Simulation summary

gas-phase elimination of an atomic fluorine anion from W(CF3)F5⁻ to leave W(CF3)F4 by ωB97M-V//ωB97X-D3(BJ) (remark: not checked against measurements) -> dissociation energy at 0 K 4.80 eV
OH-terminated amorphous Al2O3 (7.2 OH nm⁻²), reaction OH* + BuNH2 → C4H10N* + H2O (BuNH2 = butylamine), slab cell with a surface area of 1.11 nm² by ωB97M-V//r2SCAN+rVV10 (remark: r2SCAN+rVV10 missed its lab check on barriers; one patch of a glass that a learned potential made; the slab has a lower form) -> activation barrier (from the adsorbed state) 1.80 eV, transition-state energy (relative to the separated reactants) 0.06 eV
α-cristobalite SiO2(101) with 2.4 OSiMe3 and 2.4 OH per nm², Sn atom (in C4H12N2Sn, which has no bond to the surface; bonded to 2 N) of reacted Sn(NMe2)4 (split into C4H12N2Sn (with no bond to the surface), C2H6N (on Si) and C3H9N (with CH3 from the slab, with no bond to the surface)), coverage 0.61 per nm² by PBEsol ΔSCF on r2SCAN+rVV10 geometries (remark: not checked against measurements; one of several forms of this termination; other products may be lower) -> core-level Sn 3d5/2 binding-energy shift (relative to Sn bonded to 4 N in gaseous Sn(NMe2)4) -1.51 eV
indium gallium oxide (amorphous, 3 In per 1 Ga), In atom (with a share of the trapped electrons; neighbours O at 2.07, 2.22, 2.23 and 2.34 Å; H at 1.70 Å; nearest metal Ga at 2.88 Å; 1.7 Å from the defect) at an O vacancy holding one H (charge -1; as H on metal; the missing O was bonded to 4 In; nearest metals Ga at 1.6 Å, In at 2.2 Å, In at 2.3 Å, In at 2.6 Å and In at 3.7 Å) by HSE06 on r2SCAN geometries (remark: such values missed their lab check, which had only other elements; a learned potential made the glass; it may ionize in a larger cell; metals trap two of the electrons, and in HSE06 such forms are almost never as stable as charge +1) -> quadrupole coupling C_Q of ¹¹⁵In -524 MHz, field-gradient asymmetry η 0.45